According to r2SCAN, Ga at the Si position paired with C at the O position (GaSi–CO) in quartz (SiO2) (space group P3_221, No. 154) (charge -1, C1 symmetry, atom: the defect's C, with 1 Si and 1 Ga as neighbours) has a bond angle θ(Si-C-Ga) of 139 °.